- cleavage of Al(CH<sub>3</sub>)<sub>2</sub>Cl* into Al(CH<sub>3</sub>)<sub>2</sub>* + Cl* on a D0₂₃ ZrAl<sub>3</sub>(110) slab terminated by Al: harmonic transition-state theory on RPBE//rev-vdW-DF2 log₁₀ of the forward rate constant k<sub>f</sub> (s⁻¹) at 200 °C 11.8, log₁₀ of the forward rate constant k<sub>f</sub> (s⁻¹) at 300 °C 12.0, log₁₀ of the forward rate constant k<sub>f</sub> (s⁻¹) at 400 °C 12.1, log10 k<sub>b</sub> (s⁻¹ per site, unit coverages) at 300 °C 11.0, common logarithm of the reaction probability per molecule striking the surface from the gas at 300 °C -1.1
- C-type Sc<sub>2</sub>O<sub>3</sub>, Mg at the Sc position (Mg<sub>Sc</sub>), Sc site surrounded by 6 O atoms averaging 2.12 Å away, m<sub>tot</sub>(q = 0) = 1 μB, m<sub>tot</sub>(q = -1) = 0 μB, q = -1 not in its ground-state configuration: r²SCAN (remark: the same atoms are lower as another defect; such values missed their lab check) ħΩ (charge 0, 0/-1 configuration coordinate) 30 meV, reorganisation energy λ for q = -1, starting at the q = 0 equilibrium geometry 0.89 eV, Huang–Rhys factor in charge state -1, starting from the geometry of charge state 0 16, ħΩ (charge -1, 0/-1 configuration coordinate) 47 meV, full width at half maximum of the emission band at 0 K for electron capture at charge 0 0.60 eV
- TaN (P-6m2), K diffusion via vacancies, substitutional on the Ta site, paired with V_Ta: PBEsol on r²SCAN geometries (remark: the same calculation in r2SCAN missed its lab check; a structure wasn't relaxed in its final electronic state) activation energy for diffusion with a frozen-in vacancy concentration 2.76 eV
- CH<sub>3</sub>CH(CH<sub>3</sub>)OH on Rh(111) with 3.0 preadsorbed CH<sub>2</sub>CHCH<sub>2</sub> per nm², simulation cell of 1.01 nm² in the surface plane: optB88-vdW//rev-vdW-DF2 (remark: the same calculation in rev-vdW-DF2 missed its lab check on clean surfaces; it binds differently on the clean surface) change in adsorbate binding energy from the clean surface (positive = weakened, negative = strengthened) 0.10 eV